We ran r²SCAN+D3(BJ) on MoSSe$_{3}$W (P2$_{1}$/m) and found that its m$_{h}$* (harmonic average over directions) is 0.862 mₑ.

We ran r2SCAN on O$_{8}$SnTiZr$_{2}$ (Pmma) and found that its m$_{h}$* (harmonic average over directions) is 2.114 mₑ.

When Ge$_{2}$SeSn$_{2}$Te$_{3}$ (Cm) is calculated with PBEsol (remark: doubtful: the gap is so narrow that the bands may be inverted), the m$_{h}$* (harmonic average over directions) is 0.093 mₑ.

We ran PBEsol on Ag$_{4}$Ga$_{4}$S$_{5}$Se$_{3}$ (P1) and found that its m$_{h}$* (harmonic average over directions) is 0.308 mₑ, its Hill shear modulus is 20.67 GPa, its Young's modulus E in the Hill approximation is 56.14 GPa, its highest Γ-point phonon frequency of the simulation cell is 351.2 1/cm, its formation energy referenced to the Pna21 phases of AgGaS$_{2}$ and AgGaSe$_{2}$ is 4.808 meV per atom and its Poisson's ratio (Voigt–Reuss–Hill average) is 0.358.

When lithiotantite (LiO$_{8}$Ta$_{3}$) is calculated with r2SCAN (remark: doubtful), the m$_{h}$* (harmonic average over directions) is 2.192 mₑ.

When Bi$_{2}$Cs$_{2}$Pt (Cmcm) is calculated with vdW-DF-C09 (remark: doubtful), the m$_{h}$* (harmonic average over directions) is 1.560 mₑ.

We ran r2SCAN on Ti2HgBr4 (C2/m) (remark: doubtful: the gap is so narrow that the bands may be inverted) and found that its m$_{h}$* (harmonic average over directions) is 1.567 mₑ.

We ran SCAN on O$_{4}$SiTi (I4$_{1}$md) and found that its m$_{h}$* (harmonic average over directions) is 1.543 mₑ.

We ran SCAN on N$_{2}$ScY (Pmmm) and found that its m$_{h}$* (harmonic average over directions) is 0.366 mₑ.

We ran PBEsol on CaSnSeO6 (P312) and found that its m$_{h}$* (harmonic average over directions) is 3.744 mₑ.

When Mg5S3Te2 (Immm) is calculated with r2SCAN, the m$_{h}$* (harmonic average over directions) is 0.404 mₑ.

We ran r2SCAN on Ba$_{2}$Mg$_{4}$STe$_{5}$ (C2) and found that its m$_{h}$* (harmonic average over directions) is 0.394 mₑ and its formation energy referenced to the Immm phases of BaMg$_{2}$S$_{3}$ and BaMg$_{2}$Te$_{3}$ is 17.74 meV per atom.